Ba4SbAsBr2 (I-4m2) / PBEsol / lowest optical phonon at the zone centre (negative if imaginary): 44.07 cm⁻¹
monoclinic Si2H2Cl4 (#14) / LDA / lowest optical phonon at the zone centre (negative if imaginary): 39.47 cm⁻¹
cubic SmIr3B (#221) / SevenNet-l3i5 (machine-learned potential) / lowest optical phonon at the zone centre (negative if imaginary): -82.29 cm⁻¹
hexagonal Cu6Ga2BiSb (#187) / PET-OMAD-S (machine-learned potential) / lowest optical phonon at the zone centre (negative if imaginary): -51.61 cm⁻¹
monoclinic Mg5ZnS2Te4 (#8) / PET-OMat-S (machine-learned potential) / lowest optical phonon at the zone centre (negative if imaginary): 36.19 cm⁻¹
LiNbPt2 (P4/mmm) / PET-OMAD-S (machine-learned potential) / lowest optical phonon at the zone centre (negative if imaginary): 94.99 cm⁻¹
monoclinic C2H12F6N6Ti (#12), pressurized to 4 GPa / r2SCAN+D3(BJ) / lowest optical phonon at the zone centre (negative if imaginary): 24.08 cm⁻¹
tetragonal PdTa2O6 (#136) / PET-OMat-S (machine-learned potential) / lowest optical phonon at the zone centre (negative if imaginary): 48.92 cm⁻¹
Rb2K2CdP2 (R-3m) / PBEsol / lowest optical phonon at the zone centre (negative if imaginary): 43.43 cm⁻¹
cubic CrCu3 (#221) / PBEsol (remark: not the ground state) / lowest optical phonon at the zone centre (negative if imaginary): 172.1 cm⁻¹
tetragonal Ti3WRu3Co (#99) / PBEsol / lowest optical phonon at the zone centre (negative if imaginary): 75.06 cm⁻¹
tetragonal La4Ni8AgHgSb6 (#121) / SevenNet-0 (machine-learned potential) / lowest optical phonon at the zone centre (negative if imaginary): -38.51 cm⁻¹